Computed values

Task: estimate the r2SCAN ΔSCF on r2SCAN+rVV10 geometries result for a Zr atom (in Cl2Zr; bonded to 2 Cl, and to 3 Si of the surface) of reacted ZrCl4 (split into Cl2Zr (on Si) and 2 × Cl (on Si)) on bare Si(100) p(2×2) surface with tilted dimers (at a coverage of 0.85/nm²) (remark: not checked against measurements; other products may be lower; less sure for a transition metal in a compound).
Answer: Zr 3d5/2 XPS shift due to initial-state effects, relative to Zr with 4 bonded Cl neighbors in ZrCl4 vapor -0.95 eV